{"formula": "Zr₃Mo₂S₁₀", "sg": "P312", "xc": "r²SCAN+rVV10", "ΔEf [eV per atom]": -1.5}
{"formula": "SnSe2", "sg": "R-3m", "case": "temperature: 300, bands: hse06, carriers: electrons, doping: 19", "xc": "phonons at Γ and the response to a field (r²SCAN+rVV10)", "DC dielectric constant specified in the AMSET settings": 15.1, "effective polar-optical-phonon (POP) energy [meV]": 27}